Calculated properties

Fe3Sn (space group Pm-3m), (111)-oriented surface, film thickness 4.3 Å by LDA -> density of states within about 0.2 eV of the Fermi level 1.122 states/eV per atom, spin polarisation near the Fermi level -70.72 %, largest spin moment on one atom 2.423 μB
Ca3Co4Ga2 (space group C2/m), (110) surface, 7.6 Å film by r²SCAN -> density of states within about 0.2 eV of the Fermi level 0.539 states/eV per atom, spin polarisation near the Fermi level -20.71 %, largest spin moment on one atom 1.870 μB
Ca4O3F2 (space group C2/m), (110)-oriented surface, film thickness 12.6 Å by vdW-DF3-opt1 -> electron affinity 1.96 eV
Nb2WCo4Ag (space group Pmmm) by r²SCAN -> density of states within about 0.4 eV of the Fermi level 0.872 states/eV per atom
NbPt6In (space group P4/mmm), neutral In vacancy (V_In), simulation box of 32 atoms by r²SCAN -> mean outward shift of the defect site's first shell of neighbours -0.046 Å, largest shift of a host atom 0.049 Å
FeCoB2 (space group Amm2) by r²SCAN (remark: doubtful) -> density of states within about 0.4 eV of the Fermi level 0.424 states/eV per atom, spin polarisation near the Fermi level 10.12 %, largest spin moment on one atom 1.329 μB, energy of mixing from FeB and CoB in the Cmcm structure 34.39 meV/atom
HfTiNi2Si2 (space group P-4m2) by GW (G₀W₀@PBEsol) -> calculated band gap 1.08 eV
Ru7Rh2Pt (space group P-6m2), Ag substituting for Ru (site 3 of 4), 14.3% Ag by MGGAC -> density of states within about 0.4 eV of the Fermi level 1.011 states/eV per atom
Rb4AlIn3Bi4H4 (space group P3m1) by PBEsol0 (remark: doubtful: it includes the strain energy of another functional's geometry) -> energy of mixing from RbInBiH and RbAlBiH in the P3m1 structure 0.995 meV/atom
TaGe (space group P213), (001) surface, 12.7 Å film by HSE -> work function 4.22 eV
NbVO5 (space group P4/nmm), (100)-oriented surface, film thickness 10.2 Å by optPBE-vdW -> calculated band gap 1.97 eV
GaBi (gallium bismuthide) (space group P2/m) by MACE-MPA-0 (machine-learned potential) (remark: doubtful) -> volume 26.2 Å³/atom
Ga7As4Sb3 (space group P1), Se-on-Sb substitution (Se_Sb) (site 1 of 3), substitution level 1/6 by r²SCAN -> lattice constant a 4.153 Å, lattice constant b 5.858 Å, lattice constant c 14.96 Å, mean distance from the doped site to its 4 nearest neighbours 2.594 Å, change in volume per atom 0.044 %
ordered Mg0.375Zn0.625O (space group Pm) by LDA (remark: doubtful: it includes the strain energy of another functional's geometry) -> formation energy -2.14 eV/atom
InGaO3 II, Pb-on-In substitution (Pb_In), with 16.7% lead by r²SCAN -> net spin moment of the cell 0.938 μB, largest spin moment on one atom 0.197 μB
Ba2Zn (space group I4/mmm), (110)-oriented surface, film thickness 14.3 Å by r²SCAN -> surface energy 0.41 J/m2